Calculated properties

CaCoO3 [Pnma], (001) surface; DFT (r2SCAN); surface energy: 0.89 J/m²
TiGa2O5 [Pnma]; DFT (r2SCAN); shear modulus: 54 GPa; Young's modulus: 143 GPa
CdSrO2 [R-3m]; HSE06 with spin-orbit coupling where it matters, at 300 K; density-of-states mass of the electrons in HSE06: 0.59 mₑ
O'3-sodium nickelate; DFT (r2SCAN); formation energy: -1.40 eV per atom